First-principles data

PtRhF6 [P-1], at 600 K; DFT (r2SCAN); lattice thermal conductivity κ_L of an individual 100 nm crystallite along the a axis: 4.4 W/m-K; κ_L along b in a single 100 nm grain: 3.6 W/m-K; lattice thermal conductivity κ_L of an individual 100 nm crystallite along the c axis: 5.5 W/m-K